Computed values

AgAl6 (space group I4/mmm, No. 139), neutral Al-site vacancy (site 3 of 3), 35-atom simulation cell | LAK | density of states within about 0.4 eV of the Fermi level 0.319 states/eV per atom
Mn2PtNi3 (space group P2/m, No. 10) | PBEsol (remark: doubtful: it relaxed to a cell whose proportions differ from the given one's by over 8%) | density of states within about 0.4 eV of the Fermi level 1.004 states/eV per atom | spin polarisation near the Fermi level 32.72 % | largest spin moment on one atom 3.270 μB
MoSi2-type Ti2Pd (space group I4/mmm, No. 139), Mn-for-Ti substitution, on 1 of 18 sublattice sites | r2SCAN | density of states within about 0.4 eV of the Fermi level 0.759 states/eV per atom | spin polarisation near the Fermi level 5.63 % | largest spin moment on one atom 3.909 μB
Ti2Co2Cu2GaAl (space group P-4m2, No. 115) | PBEsol | density of states within about 0.4 eV of the Fermi level 0.758 states/eV per atom
Ca2ZrPd9 (space group P4/mmm), neutral Pd vacancy (site 3 of 4), 24-atom cell | PBEsol | density of states within about 0.4 eV of the Fermi level 0.617 states/eV per atom
Ge3Sb2SeTe5 (space group Cm), neutral Cu interstitial, 33-atom cell | r2SCAN | density of states within about 0.4 eV of the Fermi level 0.352 states/eV per atom
Ba2CuGa3Al4 (space group C222, No. 21), Pb-for-Ga substitution (5-fold site), on 1 of 9 sublattice sites | r2SCAN+SOC | density of states within about 0.4 eV of the Fermi level 0.323 states/eV per atom
Ta5Nb2MoC8 (space group C2/m, No. 12) | mBEEF | density of states within about 0.4 eV of the Fermi level 0.325 states/eV per atom
BaMgAl2Si (space group Imm2, No. 44) | AM05 | density of states within about 0.4 eV of the Fermi level 0.352 states/eV per atom
ZrCoSi3 (space group Cmmm, No. 65), neutral Co-site vacancy, 50-atom simulation cell | LDA | density of states within about 0.4 eV of the Fermi level 0.314 states/eV per atom
CrB-type manganese monoboride, Cu-for-Mn substitution, on 1 of 12 sublattice sites | HISS (remark: doubtful: it relaxed to a cell whose proportions differ from the given one's by over 8%) | density of states within about 0.4 eV of the Fermi level 0.186 states/eV per atom | spin polarisation near the Fermi level -9.33 % | net spin moment of the cell 42.32 μB | largest spin moment on one atom 3.996 μB
GeSi8C (space group Imm2), As substituting for Si (site 5 of 8), 1 in 40 | HSE06 | density of states within about 0.4 eV of the Fermi level 0.108 states/eV per atom